Calculated properties

r2SCAN meta-GGA run on tetragonal Cd4MgSe5 (I-4m2, tetragonal) finished: CBM effective mass = 0.13 mₑ
PBE+D3(BJ) run on rock-salt strontium selenide (Fm-3m, cubic) finished: CBM effective mass = 0.38 mₑ